Calculated properties

Ti3IrSi4 (Pm), Bi substituting for Si (site 4 of 4), 25% Bi by r2SCAN → lattice parameter along the a axis 4.986 Å, length of lattice vector b 3.746 Å, unit-cell edge length c 7.174 Å, mean dopant-site bond length (CN = 9) 2.930 Å, change in average atomic volume 15.36 %
marcasite-type nickel diantimonide (010) surface, 9.6 Å slab by PBE → average DOS within approximately ±0.2 eV of the Fermi level 0.547 states/eV per atom
trigonal TaSi$_{3}$C$_{4}$ (P3m1), neutral missing C atom (site 1 of 4), 32-atom supercell, elemental reference states by PBEsol → formation energy 0.5 eV
HfTiAg (I4mm), (100) surface, 4.6 Å film by PBEsol → WF 3.8 eV
rutile titania (100) surface (P4$_{2}$/mnm), 4.6 Å slab by PW91 → E$_{vac}$ − E$_{CBM}$ 4.8 eV; vs experiment: TiO2 (rutile, P42/mnm): electron affinity 3.9 eV (approximate)
rokühnite (H$_{4}$FeO$_{2}$Cl$_{2}$), neutral missing Cl atom, calculated in a cell of 36 atoms by HSE03 → theoretical HOMO-LUMO gap 1.486 eV, net μ$_{spin}$ per cell 15 μ_B, maximum site-projected spin moment 3.677 μ_B
monoclinic Bi$_{2}$Sb$_{2}$S$_{3}$TeSe$_{2}$ (Pm) by PBE+D3(BJ) → density ρ 6.484 g/cc, mean distance to the closest neighbouring atom 2.796 Å, lattice parameter along the a axis 7.021 Å, length of lattice vector b 4.054 Å, unit-cell edge length c 18.93 Å, ∠(a, c) of the conventional cell 97.27 degrees
CdI2-type hafnium disulphide by PBE+D3(BJ) → lattice parameter along the a axis 3.605 Å, unit-cell edge length c 5.747 Å, density ρ 6.230 g/cc, mean distance to the closest neighbouring atom 2.541 Å, average spacing between neighboring layers 5.747 Å; vs experiment: a = 3.63 Å (1T), density 6.03 g/cm³
orthorhombic AgTlTe (010) surface (Pnma), 4.8 Å slab by LDA → ionisation energy 3.9 eV
CsAlO2 (Fd-3m), Ge substituting for Al, 1 in 8 by rSCAN (remark: doubtful: it includes the strain energy of another functional's geometry) → energy of substitution 6.5 eV
monoclinic ScInN$_{2}$ (010) surface (C2/m), 6.5 Å slab by PBE → ionisation energy 4.4 eV
Sc2Se2Te (R3m), P substituting for Se (3-fold site), under -1% of biaxial strain in the (0001) plane, 7.14% P by PBE+D3(BJ) → lattice parameter along the a axis 3.841 Å, unit-cell edge length c 28.46 Å, mean dopant-site bond length (CN = 3) 2.476 Å, change in average atomic volume -0.249 %